DFT results

formula; space group; case; theory; remark; isotropic HFCC of ²⁹Si [MHz]; anisotropic HF interaction constant b for ²⁹Si (defined by A∥ = a + 2b) [MHz]
β-Si3N4; -; defect pair of a germanium atom occupying a silicon lattice site and a magnesium atom occupying a silicon lattice site, charge -1, spin 1/2, about Cs symmetry, nucleus: Si with 4 N at 1.73 to 1.74 Å, 3.31 Å from the atom with the most spin, mean of 2 alike; r²SCAN on HSE06 geometries; the isotropic part lacks core polarization; 3.69; -0.58
3C-SiC; F-43m; vanadium (V, which isn't a vacancy) on Si's site, 3C polytype, charge -1, spin 1, about Td symmetry, nucleus: Si with 4 C at 1.89 Å, 5.34 Å from the atom with the most spin, mean of 12 alike; r²SCAN on HSE06 geometries; the isotropic part lacks core polarization; -0.75; -0.08